Computed values

TASK predicts that an O vacancy near the interface of orthorhombic Hf0.5Zr0.5O2(100) on amorphous SiO2 (0.7 Å into the orthorhombic Hf0.5Zr0.5O2 from interface 1) (remark: one site in one model; a lower state of another sort isn't counted; the same calculation in HSE06 missed its lab check) has an E(+2/+1) − Ev, orthorhombic Hf0.5Zr0.5O2 of 3.89 eV.